Computed values

Crystal & System & Method & Remark & Log10 of the uptake rate on Mo(110) over that on AlN (250 °C) & Log10 of the uptake rate on Mo(110) over that on AlN (400 °C) & Log10 of the uptake rate on Mo(110) over that on AlN (550 °C) \\
\hline
adsorbate-free Mo(110) paired with AlN(0001) bearing one NH2 or NH3 on each surface Al atom in a 3:1 ratio & initial uptake of MoCl5 after the inhibitor ethanol (100 Pa; a full layer wherever it stays), precursor at 10 Pa & transition-state theory on optB88-vdW//r²SCAN+rVV10 (no better than guessing on published processes) & r2SCAN+rVV10 missed its lab check on sticking probabilities; first steps on ideal surfaces, not a film's selectivity; this approach missed its lab check on selectivity; uptake on AlN may be too low; uptake on Mo(110) is rough & 2.9 & 3.4 & 3.5 \\